Simulation summary

compound & system & theory & remark & result \\
\hline
unsupported (001) nanosheet comprising 6 cationic layers of orthorhombic Pca21-ZrO$_2$ & polar axis [001], 2 H$_2$O added to each side of the 27 Å² surface cell, positive and negative refer to the as-cut polarization & one-shot HSE06 on r2SCAN+rVV10 orbitals and geometries & not checked against measurements; the film left that phase as it relaxed, and what it became depends on the search; sensitive to the arrangement of H; the k-mesh can miss a band edge & IE (positive polar face) 5.98 eV; E$_{vac}$ − E$_{VBM}$ at the negative polar surface 6.32 eV; χ (P⁺ surface) 0.50 eV; electron affinity (negative polarization face) 0.84 eV; calculated VBM–CBM gap (counting any surface states) 5.48 eV \\
unsupported (011) nanosheet comprising 8 cationic layers of orthorhombic Pca21-HfO$_2$ & polar axis along c, 1×2 cell, F⁻ adsorption on the positive face and F-for-O substitution on the negative face, 1 of each per 74 Å² cell & r2SCAN+rVV10 & the same calculation in HSE06 missed its lab check; the k-mesh can miss a band edge & IE from the bulk valence band edge (P⁺ face) 7.28 eV; bulk-referenced ionization potential of the negatively polarized surface 7.67 eV \\
free-standing (001) slab of monoclinic (P21/c) Hf$_{0.5}$Zr$_{0.5}$O$_2$ with 6 cation layers & hafnium and zirconium occupying alternate planes, 4 H$_2$O added to each face of the 27 Å² cell & r2SCAN+rVV10 & the same calculation in HSE06 missed its lab check; some molecules are loosely bound and turn easily; sensitive to the arrangement of H; the k-mesh can miss a band edge & ionization energy from the bulk VBM at the surface with the higher vacuum level 6.76 eV; depth of the bulk valence band maximum below the lower of the two surface vacuum levels 5.33 eV \\